DFT results

fluorinated (-111) surface of monoclinic HfO2 with 18.3 F atoms per nm², top Hf atom (originally bonded to 6 F; already out on the surface, 6.3 Å from its lattice site) carrying 3 NMe2 (the surface has 3 F fewer), in a rebuilt form of the surface, 1.31 nm² cell | r2SCAN+rVV10 (remark: the surface has many rebuilt forms, and lower ones may exist; the surface is metastable, as it has a lower form) | Bader charge of the Hf atom: 2.51 e | total Bader charge of the ligands: -1.63 e | outward displacement of the Hf atom: 0.10 Å | length of the Hf atom's shortest bond to the surface: 2.27 Å | number of the Hf atom's remaining bonds to the surface: 3
O vacancy with added H and OH near the interface of nitrided SiO2 on the polar faces of 4H-SiC, 0.9 Å into the amorphous SiO2 from interface 1, the Si face, (0001), of 4H-SiC against nitrided SiO2 | HSE (remark: one site in one model) | net spin moment (charge state +2): 0.00 μB
a regular Si-N bond near the interface of Si3N4 on the polar faces of Al0.25Ga0.75N, 1.1 Å into the amorphous Si3N4 from interface 2, the N face, (000-1), of Al0.25Ga0.75N against Si3N4, total charge 0, reaction: Si-N + HF → Si-F + H-N | HSE06 + transition-state theory with a kT/h prefactor (remark: one path at one site in one model; the bonds that change differ from those named; may include a change elsewhere in the stack; not checked against measurements) | log10 of the zero-point-corrected forward rate per second (at 125 °C): -25.8 | log10 of the zero-point-corrected forward rate per second (at 400 °C): -9.7 | log10 of the zero-point-corrected reverse rate per second (at 125 °C): -30.5 | log10 of the zero-point-corrected reverse rate per second (at 400 °C): -12.6
K interstitial in a-Ni55W45, relaxed from the largest voids, mean over sites | r²SCAN (remark: a learned potential made the glass) | Bader charge of K (at the easiest hop's saddle): 0.47 e | Bader volume of K (at the easiest hop's saddle): 12.6 Å³ | magnetic moment of K (at the easiest hop's saddle): 0 μB | distance from K to its nearest atom (at the easiest hop's saddle): 2.42 Å
bare α-quartz SiO2(0001), closed by siloxane bridges, one impact of a neutral 25 eV Ne atom, incident along the normal, aimed at a point 0.1 Å from the highest Si atom, on a line that passes 1.57 Å from O at the top and 1.51 Å from O 0.1 Å below the top, slab at 0 K, depths below the host's highest atom, negative above it | r2SCAN molecular dynamics (remark: one trajectory, not a mean) | distance from the projectile to its nearest atom (at 36.2 fs): 2.67 Å | distance from the projectile to its nearest atom (at 44.9 fs): 3.33 Å
F on O's site in amorphous Ga-Zn oxide (Ga:Zn = 2:1), at an O site originally bonded to Ga at 1.84 Å, Ga at 1.88 Å, Zn at 1.96 Å, Fermi level at the conduction band minimum, against ½F2 and ½O2 | DD-PBE0 (remark: a learned potential made the glass; not checked against measurements; one site in one model; includes a lasting rearrangement of the glass) | formation energy (charge +1): 0.09 eV
diffusion of the Si self-interstitial along the coincidence interface of C54 TiSi2(001) with N-terminated TiN(111), matched at 7:19 surface cells, rotated by 4.2°, TiN strained by -3.1% and -3.6%, with a the shortest axis and c the longest | RPBE (remark: the same calculation in r2SCAN missed its lab check; an idealized interface) | migration barrier (along [110]): 1.01 eV | migration barrier (in the plane, perpendicular to [110]): 1.01 eV | migration barrier in the easiest direction minus the bulk's: 0.92 eV | migration barrier in the easiest direction minus the bulk's, plus the segregation energy: -1.05 eV
amorphous Ga-Zn-O with Ga:Zn = 5:1, Ga atom (bonded to 5 O; to 4 O without the defect; 2.39 Å from the defect) at interstitial H (charge +1; as a hydroxyl; nearest metals Ga at 2.4 Å, Ga at 2.4 Å, Ga at 2.6 Å, Zn at 2.7 Å and Zn at 3.1 Å) | LAK on r2SCAN geometries (remark: such values missed their lab check; a learned potential made the glass) | quadrupole coupling C_Q of ⁷¹Ga: 22.2 MHz